DFT results

formula  space group  theory  remark  formation energy [eV per atom]  lab value
OSiTi3  Cmcm, orthorhombic  MS-B86bl  doubtful: it includes the strain energy of another functional's geometry  -1.4  -
V5Ru3  P4/mmm  RPA@r2SCAN  -  -0.3  -
H8O12P2Zn3  P2_1/c, monoclinic  HSE  -  -1.6  H8O12P2Zn3 (α-hopeite, Pnma): formation enthalpy = -4102 kJ/mol (298 K)
AgAuPt2W2  Imma, orthorhombic  r²SCAN  -  -0.1  -
Cd2PbS3  C2/c, monoclinic  PET-OMAD-S (machine-learned potential)  -  -0.5  -
C8H26Al2N4  P-1  HSE  doubtful: it includes the strain energy of another functional's geometry  -0.2  -
C2Cl4N3As  Cmcm  DFT-LDA  doubtful: it includes the strain energy of another functional's geometry  -0.2  -
V2GaS4  I41/amd  r²SCAN  -  -1.2  -
As2Ga4NP  P-4m2, tetragonal  r²SCAN  -  -0.3  -
Sr4Ni5Pd3Sn2Ge6  Fmm2  MACE-MPA-0 (machine-learned potential)  -  -0.5  -
CrMnRh4Al2  P4/mmm  SevenNet-l3i5 (machine-learned potential)  -  -0.7  -
Ag2Au4Sn3  C2/m, monoclinic  PET-OMAD-S (machine-learned potential)  -  -0.1  -
CuGe2S3  P-3m1, trigonal  PET-OMAD-S (machine-learned potential)  -  -0.2  -
AgAsIn2Se2  I-4m2, tetragonal  MS0  -  -0.4  -
Au5Rh3  I-4m2, tetragonal  PET-OMat-S (machine-learned potential)  -  0.2  -
1T-TaTe2  P-3m1  SCAN+rVV10  -  -0.3  -
BrHILu  P3m1, trigonal  r2SCAN+D3(BJ)  -  -1.6  -
Br2I2S3W2  P1, triclinic  rev-vdW-DF2  -  -0.4  -
LiGeBiS3  P3m1  HSE  -  -0.6  -
AlNi5Se2  I4/mmm, tetragonal  HSE06+D3(BJ)  doubtful: it includes the strain energy of another functional's geometry  -0.4  -
Ca4In3Mg  R-3m, rhombohedral  PET-OMat-S (machine-learned potential)  -  -0.4  -
Al4CeCo  Cmcm, orthorhombic  PET-OMat-S (machine-learned potential)  -  -0.5  -
ZrMo2SnSe8  P2/m  HSE  doubtful: it includes the strain energy of another functional's geometry  -0.6  -
AsBiK6  P-6m2, hexagonal  SevenNet-l3i5 (machine-learned potential)  -  -0.4  -
BiINdO4Sb  I4/mmm, tetragonal  GGA-PBEsol  -  -2.0  -
Co2HfNi2Zn2Zr  P-4m2, tetragonal  WC  doubtful: it includes the strain energy of another functional's geometry  -0.4  -
LuV2  P6/mmm  HSE  -  0.4  -
LiNaO4S  I-4, tetragonal  MACE-MPA-0 (machine-learned potential)  -  -2.0  -
CdPb2Pd3Y3  Amm2, orthorhombic  PET-OMat-S (machine-learned potential)  -  -0.7  -
GeSe4Sn3  R3m, rhombohedral  WC  doubtful: it includes the strain energy of another functional's geometry  -0.4  -
BCl5H3NSiSn  P2_1/m, monoclinic  HSE06+D3(BJ)  doubtful: it includes the strain energy of another functional's geometry  -0.7  -
AlGa2N3  P-3m1, trigonal  optB88-vdW  doubtful: it includes the strain energy of another functional's geometry  -0.5  -